short-circuited SrRuO₃/BaTiO₃/SrRuO₃ (001) capacitor with a tetragonal P4mm film and SrO-terminated electrodes, 17 cation planes thick, ending in TiO2, cubic perovskite SrRuO3 strained to fit the film, abrupt single-domain model, with Al in place of all the outermost cations at its top interface, polarized toward the top interface, planes counted from the interface that the polarization points away from
functional: r2SCAN+rVV10
remark: not checked against measurements
density of states at the Fermi level in cation plane 1: 0.027 per eV per cation
density of states at the Fermi level in cation plane 2: 0.0012 per eV per cation
density of states at the Fermi level in cation plane 3: 0.00064 per eV per cation
density of states at the Fermi level in cation plane 4: 2.1e-05 per eV per cation
density of states at the Fermi level in cation plane 5: 1.9e-05 per eV per cation
density of states at the Fermi level in cation plane 6: 5.3e-07 per eV per cation

glassy Al₂SiO₅, one He atom
functional: transition-state theory on rev-vdW-DF2 on r2SCAN+rVV10 geometries
remark: not checked against measurements; a learned potential made the glass; uncertain by an order of magnitude or more; a real film may be far more permeable
log10 of the permeability in mol/(m s Pa) (dilute gas, 25 °C, median over 5 cells): -30.9
log10 of the permeability in mol/(m s Pa) (dilute gas, 200 °C, median over 5 cells): -24.4
log10 of the permeability in mol/(m s Pa) (dilute gas, 400 °C, median over 5 cells): -21.1
log10 of the permeability in mol/(m s Pa) (dilute gas, 900 °C, median over 5 cells): -17.8

amorphous InGaZnO4 with 6.9 OH per nm², reaction O-H* + HfCl4 → O-HfCl3* + HCl at a full inhibitor layer of aniline (bound by aniline + OH* → C6H6N* + H2O; 4.3 per nm²), less one molecule per cell,, 1.16 nm² cell, gas at 10 Pa
functional: transition-state theory on optB88-vdW//r2SCAN+rVV10
remark: not checked against measurements; from a constrained structure, not a true saddle; one patch of a glass that a learned potential made; the slab has a lower form; with estimated vibrations
Arrhenius activation energy of the reaction from the adsorbed state (250 °C): 0.92 eV
log10 of the rate constant of the reaction from the adsorbed state in s⁻¹ (250 °C): 4.3
log10 of the reaction probability per collision (250 °C): -2.1

clean (111) surface of platinum, HfCl4 adsorbed on a full inhibitor layer of 3-hexyne (bound by hexyne → C6H9* + ½ H2; 3.0 per nm²), 1.67 nm² cell
functional: transition-state theory on optB88-vdW//r2SCAN+rVV10
remark: not checked against measurements; with estimated vibrations
Arrhenius activation energy of molecular desorption (250 °C): 0.52 eV
log10 of the rate constant of molecular desorption in s⁻¹ (150 °C): 10.3
log10 of the rate constant of molecular desorption in s⁻¹ (250 °C): 11.5
log10 of the rate constant of molecular desorption in s⁻¹ (350 °C): 12.3